Computed values

r2SCAN with HSE06 band edges predicts that the magnesium interstitial in cubic ordered In0.25Al0.75As (P-43m, cubic) (alloy with ordered site occupancies) (remark: a further charge may be stable; a lower state may be missing; the guest may have taken a host atom's site) has a lowest stable charge state of 0.00 e. r2SCAN+rVV10 with HSE06 band edges gives the phosphorus interstitial in stibnite Sb2S3 (Pnma, orthorhombic) (remark: a lower state may be missing; a charge may not be stable) a lowest stable charge state of -3 e. DD-RSH-CAM predicts that substitutional iridium on the aluminum site in cubic ordered Ga0.25Al0.75P (P-43m, cubic) (alloy with ordered site occupancies) (remark: a charge may not be stable) has a lowest stable charge state of -2 e. r2SCAN with HSE06 band edges gives substitutional silver on the boron site in cubic BAs (remark: a charge may not be stable; a further charge may be stable) a lowest stable charge state of -2 e. DFT-HSE06 predicts that substitutional rhenium on the carbon site in orthorhombic Si2CN4 (Aea2, orthorhombic) (remark: the carriers may be the host's own; a charge may not be stable) has a lowest stable charge state of -3 e. r2SCAN with HSE06 band edges predicts that substitutional lead on the aluminum site in monoclinic yttrium aluminum nitride YAl3N4 (Cm, monoclinic) (chemically ordered alloy, 2a site, 4 N neighbors, mean bond length 1.96 Å) (remark: a charge may not be stable; this method missed its lab check) has a lowest stable charge state of -2 e. DFT-HSE06 predicts that substitutional bismuth on the niobium site in ferroelectric LiNbO3 has a lowest stable charge state of -2 e. DD-RSH-CAM gives substitutional copper on the hafnium site in 1T-HfS2 (remark: a lower state may be missing; this method missed its lab check) a lowest stable charge state of -2 e. DFT-HSE06 predicts that substitutional erbium on the zinc site in zinc telluride ZnTe (remark: this method missed its lab check) has a lowest stable charge state of -1 e. DD-RSH-CAM predicts that substitutional antimony on the aluminum site in cubic ordered Ga0.75Al0.25P (P-43m, cubic) (alloy with ordered site occupancies) (remark: a charge may not be stable) has a lowest stable charge state of -1 e. DFT-HSE06 predicts that substitutional arsenic on the oxygen site in ordered inverse spinel Zn2SnO4 (P4_122, tetragonal) (Wyckoff site 8d, coordinated by 3 Zn and 1 Sn at an average distance of 2.04 Å) (remark: a lower state may be missing; not checked against measurements) has a lowest stable charge state of -1 e. r2SCAN+rVV10 with HSE06 band edges gives substitutional tantalum on the magnesium site in tetragonal ordered Mg0.5Zn0.5Se (P-4m2, tetragonal) (alloy with ordered site occupancies) (remark: a charge may not be stable) a lowest stable charge state of -1 e. DD-RSH-CAM gives substitutional palladium on the dysprosium site in bixbyite Dy2O3 (Wyckoff 8a site, 6-fold coordinated by O, mean neighbour distance 2.28 Å) (remark: a further charge may be stable) a lowest stable charge state of -3 e. r2SCAN+rVV10 with HSE06 band edges gives substitutional hydrogen on the tellurium site in monoclinic BiSbTe3 (P2/m, monoclinic) (ordered alloy, Wyckoff 2n, coordinated by 1 Sb and 2 Bi at an average distance of 3.04 Å) (remark: a charge may not be stable; a further charge may be stable; this method missed its lab check) a lowest stable charge state of -1 e. r2SCAN+rVV10 with HSE06 band edges gives substitutional lead on the molybdenum site in 2H-MoTe2 (P6_3/mmc, hexagonal) (remark: a charge may not be stable; a further charge may be stable) a lowest stable charge state of -2 e. DFT-HSE06 gives substitutional rhodium on the titanium site in tetragonal PbTiO3 (remark: a charge may not be stable; a lower state may be missing) a lowest stable charge state of -3 e. DFT-HSE06 predicts that substitutional rhenium on the indium site in cubic ordered In0.25Al0.75P (P-43m, cubic) (alloy with ordered site occupancies) has a lowest stable charge state of -1 e. DFT-HSE06 gives substitutional ruthenium on the cadmium site in cubic ordered Mg0.75Cd0.25Te (P-43m, cubic) (alloy with ordered site occupancies) a lowest stable charge state of -1 e. DD-RSH-CAM predicts that substitutional phosphorus on the gallium site in tetragonal ordered Ga0.5Al0.5Sb (P-4m2, tetragonal) (alloy with ordered site occupancies) has a lowest stable charge state of 0.00 e. DFT-HSE06 predicts that substitutional rhodium on the zirconium site in ordered Hf0.5Zr0.5O2 (P2_1, monoclinic) (alloy with ordered site occupancies) has a lowest stable charge state of -5 e. r2SCAN with HSE06 band edges predicts that substitutional platinum on the gallium site in luzonite-type Ga0.75Al0.25As (alloy with ordered site occupancies) has a lowest stable charge state of -2 e. r2SCAN with HSE06 band edges predicts that substitutional gadolinium on the aluminum site in monoclinic Al7BN8 (Cm, monoclinic) (ordered-alloy cell, site 4b, N coordination number 4, mean interatomic distance to these N atoms 1.90 Å) (remark: a charge may not be stable; the carriers may be the host's own; a further charge may be stable) has a lowest stable charge state of -2 e. DFT-HSE06 predicts that substitutional tantalum on the aluminum site in tetragonal ordered AlSb0.5As0.5 (P-4m2, tetragonal) (alloy with ordered site occupancies) has a lowest stable charge state of 0.00 e. DD-RSH-CAM gives Ti on Al's site in Al8SbAs7 (F-43m) (an ordered alloy, on the 16e site with 4 As neighbours at a mean 2.48 Å) (remark: this method missed its lab check) a lowest stable charge state of -1 e. DD-RSH-CAM gives interstitial Mo in ScAl7N8 (Cm) (an ordered alloy) (remark: a lower state may be missing; a charge may not be stable; a further charge may be stable; this method missed its lab check) a lowest stable charge state of -3 e. DD-RSH-CAM predicts that substitutional manganese on the gallium site in monoclinic ordered Ga0.125Al0.875N (Cm, monoclinic) (alloy with ordered site occupancies) (remark: this method missed its lab check) has a lowest stable charge state of -1 e. DD-RSH-CAM gives substitutional potassium on the aluminum site in YAG (Y3Al5O12) (Wyckoff 16a site, 6-fold coordinated by O, mean neighbour distance 1.92 Å) (remark: a lower state may be missing; a further charge may be stable) a lowest stable charge state of -2 e. DFT-HSE06 predicts that substitutional strontium on the molybdenum site in 2H-MoSe2 (remark: a further charge may be stable; a charge may not be stable) has a lowest stable charge state of -2 e.